First-principles data

Q: What does HSE06 on r²SCAN geometries give for an In atom (neighbours O at 2.03, 2.13, 2.15, 2.15 and 2.17 Å; nearest metal Ga at 2.93 Å; 2.33 Å from the defect) at an O vacancy (charge +1; the missing O was bonded to 3 In and 1 Ga; nearest metals In at 2.1 Å, In at 2.2 Å, In at 2.3 Å, Ga at 2.3 Å and Ga at 3.3 Å) in amorphous InGaZnO4 (remark: a learned potential made the glass; it may ionize in a larger cell; this form is never the stable one in HSE06)?
A: The s-projected atomic spin population (PAW sphere) is 0.009 electrons, the on-site p spin magnetisation within the PAW radius is 0.005 electrons and the net spin of d character in the atom's projector augmented-wave sphere is 0.002 electrons.